Calculated properties

DFT-PBEsol gives Pt4NiAl2Ru3 [Amm2] an elastic Debye temperature of 388.8 K.

DFT-PBEsol gives K4ThSe4 [No. 12] an elastic Debye temperature of 163.7 K.

DFT-r2SCAN gives RuPd4IrSi3 [No. 38] an elastic Debye temperature of 338.8 K.

DFT-PBEsol gives CdH2F4 [No. 70] an elastic Debye temperature of 344.9 K.

DFT-r2SCAN gives Nb3WCo2Si4 [No. 5] an elastic Debye temperature of 573.3 K.

DFT-PBEsol gives Cr2O [Pbcn] an elastic Debye temperature of 657.9 K.

DFT-r2SCAN gives Ti2CoNiGe2 [No. 26] an elastic Debye temperature of 486.3 K.

DFT-r2SCAN predicts that TiZnIn2 [P4/mmm] has an elastic Debye temperature of 334.7 K.

DFT-r2SCAN predicts that TiIr2 [No. 65] has an elastic Debye temperature of 398.5 K.

DFT-PBEsol gives ZnCdSi2As4 [I-4] an elastic Debye temperature of 324.3 K.

DFT-r2SCAN predicts that ZrPt3 [I4/mmm] (on the lattice of ZrAl3) has an elastic Debye temperature of 270.8 K.

MACE-MPA-0 (machine-learned potential) predicts that GaB4P4Sb [No. 44] has an elastic Debye temperature of 502.0 K.

DFT-PBEsol gives PtO2F [No. 20] an elastic Debye temperature of 179.8 K.

WC predicts that TaRuGe [No. 187] has an elastic Debye temperature of 353.7 K.

DFT-PBEsol gives ordered Mg0.25Cd0.75Te0.25Se0.75 [No. 160] an elastic Debye temperature of 181.7 K.

DFT-HSE06 predicts that MgZn2SSe2 [No. 44] has an elastic Debye temperature of 291.1 K.

DFT-r2SCAN gives copper germanium selenide [No. 8] an elastic Debye temperature of 214.4 K. As measured, Cu2GeSe3 (tetragonal) has a Debye temperature of 168 K (300 K).

DFT-r2SCAN predicts that SrSnTi2O6 [No. 146] has an elastic Debye temperature of 402.4 K.

PET-OMAD-S (machine-learned potential) gives Ag7Cu [No. 47] an elastic Debye temperature of 251.7 K.

DFT-PBEsol gives HfMo5 [No. 65] an elastic Debye temperature of 402.2 K.

DFT-PBEsol predicts that NaRhSe2 [R-3m] has an elastic Debye temperature of 267.4 K.

DFT-r2SCAN predicts that MgAl3 [I4/mmm] (on the lattice of VAl3) has an elastic Debye temperature of 660.6 K.

DFT-r2SCAN gives PdPtSi2 [No. 26] an elastic Debye temperature of 372.9 K.

DFT-PBEsol predicts that Y3Ni4Ge4 [No. 71] has an elastic Debye temperature of 424.9 K.